Calculations on CsTe2O6 (Fd-3m) with r2SCAN meta-GGA yield a lightness in the CIE L*a*b* color space of 31, a redness (a*) of 50, a b* value of 16 and a chroma in the CIE L*a*b* colour space of 52.